{"formula": "F6 Ir1 N1 O2", "sg": "Cmmm", "xc": "HSE06+D3", "total magnetic moment per atom [μ_B/atom]": 0.20}